{"compound": "amorphous InGaZnO₄", "system": "O atom (bonded to 3 In; 3.29 Å from the defect) at interstitial H (charge -1; as H on metal; nearest metals In at 1.9 Å, In at 2.0 Å, Ga at 3.2 Å, Ga at 3.3 Å and Ga at 3.4 Å)", "method": "r²SCAN", "remark": "not checked against measurements; a learned potential made the glass; usually not the lowest form at this charge; includes a lasting rearrangement of the glass; without the cell's charged background, about 0.2 eV higher per unit of positive charge; with the core hole its sign may differ", "O 1s BE shift (initial state only) vs. mean O BE of the defect-free film [eV]": -0.05, "O 1s BE shift (initial state only, same atom, defective minus pristine) [eV]": 0.16}
{"compound": "Si", "space_group": "Fd-3m", "system": "coherent twin boundary on (111), with 10×10²⁰ free electrons per cm³", "method": "HSE06 on r2SCAN geometries", "remark": "not checked against measurements; the cell has little or no gap", "fault energy per unit area [mJ/m²]": 30.8}
{"compound": "iPrOH adsorbed on amorphous SiO2 with 4.1 F per nm²", "system": "coverage 0.69 per nm², intact", "method": "HSE06-D3//r2SCAN+rVV10", "remark": "not checked against measurements; one small patch, and a learned potential made the glass; the surface is metastable, as it has a lower form", "adsorption energy E_ads (negative = exothermic) [eV]": -0.58}
{"compound": "reaction RuCp2* + H* → Ru(Cp)* + CpH* on Ru(0001) precovered with 7.5 H per nm²", "system": "1.59 nm² cell", "method": "optB88-vdW//rev-vdW-DF2", "remark": "the same calculation in rev-vdW-DF2 missed its lab check on clean surfaces' barriers; the path may rise further; only an estimate, as no saddle converged", "activation energy relative to the separately adsorbed reactants [eV]": 1.99}
{"compound": "amorphous HfO2 with 6.7 OH per nm²", "system": "reaction OH* + Hacac → acac* + H2O (Hacac = acetylacetone (enol)), 1.19 nm² cell, gas at 10 Pa", "method": "transition-state theory on r2SCAN+rVV10", "remark": "not checked against measurements; one patch of a glass that a learned potential made", "EA (Arrhenius) for volatile product desorption at 250 °C [eV]": 0.63, "log10(A_des / s⁻¹) for the gaseous product at 250 °C": 16.3, "log10 of the desorption rate constant of the gaseous product in s⁻¹ at 250 °C": 10.2}
{"compound": "amorphous SiBCN with 8 at.% H (Si₂₈B₂₄N₅₄C₈H₁₀ model)", "system": "reaction Si-N + H2O → Si-OH + H-N of one molecule with one Si-N bond, at one 1.72 Å bond picked as typical, with the attacked Si bonded to 3 N and 1 C, and the leaving N to 1 B and 2 Si at angles of 108° and 117° to the bond", "method": "PBE0-D3(BJ) on r2SCAN+rVV10 geometries", "remark": "barely checked against measurements; the glass is a bond-switching model; other bonds change too; this glass's gap and easiest reactions may be those of defects; probably about 0.2 eV too low, to judge by coupled cluster on molecules; includes the molecule's move from another atom, where it may react more easily; the attacked bond doesn't fully break", "reaction barrier measured from the molecule's most stable state beside the bond [eV]": 1.43}
{"compound": "a-Si₃N₄ with 4.3 NH₂/nm² and 4.3 NH/nm²", "system": "reaction [C2H3O2]* + Hf(OiPr)4 → OiPr* + [C2H3O2]Hf(OiPr)3 (Hf(OiPr)4 = tetraisopropoxohafnium) at a full inhibitor layer of acetic acid (bound by AcOH + NH2* → C2H3O2* + NH3; 4.3 per nm²), 1.16 nm² cell", "method": "r2SCAN+rVV10", "remark": "not checked against measurements; crowded by its periodic images; its edge-sharing tetrahedra may be unusually reactive; one patch of a glass that a learned potential made; the slab has a lower form", "Ea from the adsorbed state [eV]": 2.42}